DD-PBE0 on HSE06 geometries run on monoclinic HfO2 (P21/c), La on Hf's site next to Lu on Hf's site, charge -1, spin 1/2, about C1 symmetry, nucleus: Hf with 7 O at 2.04 to 2.22 Å, 3.03 Å from the atom with the most spin (remark: this charge is never the stable one) finished: site spin magnetisation (Voronoi-cell integration) = -0.005 electrons
TASK run on Si vacancy near the HfO2/Si(001) interface, 4.6 Å into the Si from interface 2, the lower (001) face of Si against HfO2, at a site bonded to 4 Si (remark: one site in one model; a nearby site is lower; a lower state of another sort isn't counted; the defect moves or rebonds away from this site; not converged with the cell's size; the same calculation in HSE06 missed its lab check) finished: U_eff (q = 0) = 1.41 eV, U_eff (q = -1) = 0.09 eV
HSE06 on r²SCAN geometries run on amorphous In-Ga oxide (In:Ga = 1:2), Ga atom (bonded to 4 O; 3.43 Å from the defect) at an O vacancy (charge 0; the missing O was bonded to 3 Ga; nearest metals Ga at 1.6 Å, Ga at 2.0 Å, Ga at 2.1 Å, In at 3.3 Å and Ga at 3.4 Å) (remark: such values missed their lab check; a learned potential made the glass; includes a lasting rearrangement of the glass) finished: ⁷¹Ga QCC (C_Q) = 20.5 MHz
DFT-PBEsol run on Cr diffusion along the coincidence interface of Cu(111) with β-Si3N4(0001), 9:1 supercell match, relative rotation 0°, with the strain (-0.3% and -0.3%) applied to Si3N4 (remark: the same calculation in r2SCAN missed its lab check; an idealized interface) finished: energy barrier for migration along [-101] of the pair formed by Cr on a Cu site and a Cu vacancy = 1.21 eV, energy barrier for migration along [1-21] of the pair formed by Cr on a Cu site and a Cu vacancy = 1.21 eV, Em(Cr_i) along [-101], interstitial or interstitialcy = 2.02 eV, Em(Cr_i) along [1-21], interstitial or interstitialcy = 2.02 eV
DFT (r2SCAN) run on Te substituting for Cu at the Σ9 (221)[1-10] symmetric tilt grain boundary in fcc Cu, one Te atom per 0.39 nm² of boundary, pulled along its normal at 0 K with the lateral lattice held, 80-site bicrystal 5.1 Å across at its narrowest with boundaries 12 Å apart (remark: not checked against measurements) finished: last normal stress before it first gives way = 8.8 GPa
RPBE//r²SCAN+rVV10 run on initially bare NbN(100), after replacing 1.3 N per nm² by 3 Cl each, 0.78 nm² cell finished: work function (WF) = 5.06 eV, ΔΦ relative to the unmodified surface = 2.06 eV
r²SCAN molecular dynamics run on pristine Si(100) in the p(2×2) buckled-dimer reconstruction after an uptake of 6.8 HCl nm⁻², recoil ejection of H from the surface, H atom 1.87 Å below the topmost atom, with 1 H-Si bond to the surface, 3.861 eV recoil along the outward surface normal, 1.18 nm² cell, 0 K, single trajectory finished: magnetization integrated over the atomic spheres of the H at 50.95 fs = 0.38 μ_B
DFT (LDA) run on SnS-structured monolayer SnGeSeTe with Ge and Se uppermost and Sn and Te lowermost, optimized from a polar starting geometry (remark: not checked against measurements; another form is lower than the polar one) finished: VB edge position relative to E_vac on the upper side = -4.536 eV, conduction band minimum relative to the top vacuum level = -3.870 eV